{"compound": "zinc-blende ZnSe", "space_group": "F4̄3m, #216", "system": "Pt(Zn)", "method": "G₀W₀@r2SCAN + r2SCAN relaxation energies", "remark": "spin-orbit coupling matters here, and is left out; less sure for a partly filled d or f shell; a charge may not be stable; the host's gap may be too narrow; not converged with the cell's size; not checked against measurements", "(2-/1-) level relative to the valence band maximum [eV]": 2.38}
{"compound": "SiF3 adsorbed on Si-terminated IrSi(011) (axes b < a < c) precovered with 10.2 F per nm²", "system": "1.57 nm² cell", "method": "rev-vdW-DF2", "remark": "the surface itself rearranges; the layer rearranges into a lower form than its reference; an adsorbed state may be short-lived; the layer has a lower arrangement that the search missed; the search may have missed a lower arrangement of the layer; may include a further rebuilding of the surface", "net adsorbate charge (Bader partitioning of the electron density) [e]": 0.27, "adsorbate-induced work function change [eV]": 0.09, "upper end of the adsorbate's harmonic vibrational spectrum [cm⁻¹]": 917}
{"compound": "bixbyite indium oxide", "space_group": "Ia3̄, #206", "system": "Se(O), net spin 0 μB at charge +4 and 1 μB at charge +3", "method": "DD-r2SCAN", "remark": "it has rearranged away from the named sites; one charge is never the lowest (negative U); the host also self-traps holes; such barriers missed their lab check, and real ones can be far lower", "hole capture barrier Eb (classical, CCD, initial charge state q = +3) [eV]": 0.01}
{"compound": "elementary step HCOOH* → COOH* + H* on EtCp-covered Ru(101̄5) (1.8 EtCp nm⁻²)", "system": "1.69 nm² cell", "method": "optB88-vdW//rev-vdW-DF2", "remark": "the same calculation in rev-vdW-DF2 missed its lab check on clean surfaces' barriers; an adsorbed state may be short-lived; the saddle is mainly another motion than the bond's breaking", "barrier height from the adsorbed reactant to the transition state [eV]": 0.17}
{"compound": "polar orthorhombic (Pca21) ZrO2 with Ho on 6.25% of the cation sites and compensating vacancies on 1.56% of the O sites", "system": "stress-free, one quasi-random Zr30Ho2O63 cell, uniform polarization reversal with the polar and spacer layers swapping roles", "method": "r2SCAN+rVV10", "mean anion displacement relative to the cations [Å]": 0.525, "path-averaged Z* per anion [e]": -1.97}
{"compound": "a bilayer of SnSSe (Se-Sn-S from the bottom) on ZrS2 sliding from AbC AcB to AbC BaC stacking", "system": "sites lettered from the bottom, anions in capitals, strained to a common lattice", "method": "r2SCAN+rVV10", "remark": "not checked against measurements", "lattice parameter a [Å]": 3.706, "in-plane biaxial strain of the ZrS₂ layer [%]": 0.79, "in-plane strain of the SnSSe layer (Se-Sn-S from the bottom), biaxial [%]": -0.81, "magnitude of the vacuum-level difference across a freestanding SnSSe layer on this lattice [V]": 0.303, "change in the electrostatic potential discontinuity, top-side minus bottom-side vacuum [mV]": -49.3, "half the magnitude of the change in 2D out-of-plane polarization on switching [pC/m]": 0.218}
{"compound": "SiFCH₃* → SiCH₃* + F* step on ZrSi₂(021) with Si termination and axes c < a < b", "method": "RPBE//rev-vdW-DF2", "remark": "the barrier may be too low, as DFT didn't follow the whole path", "barrier height from the adsorbed reactant to the transition state [eV]": 0.60}
{"compound": "the reaction CoCp(CO)2* → CoCp(CO)* + CO* on Si-terminated CoSi2(111) precovered with 6.1 I per nm²", "system": "1.49 nm² cell", "method": "rev-vdW-DF2", "remark": "the layer rearranges into a higher form than its reference, and a lower one may exist; the search may have missed a lower arrangement of the layer", "Co-C separation at the saddle point for the dissociating bond [Å]": 2.89, "TS imaginary mode frequency with a frozen slab (absolute value) [cm⁻¹]": 77, "net QTAIM charge on the adsorbate in the transition state [e]": -1.54, "ZPE correction to the forward barrier [eV]": -0.02}